Computed values

Within HSE06, As1 O4 Rb3 (No. 173) is found to have a lowest Γ-point phonon frequency excluding acoustic modes (imaginary reported as negative) of 39.50 cm-1.
Ge1 Pb1 Te4 (No. 97) (biaxially strained by +0.5% in the (001) plane) was studied in MACE-MPA-0 (machine-learned potential), where its lowest Γ-point phonon frequency excluding acoustic modes (imaginary reported as negative) equals -100.3 cm-1.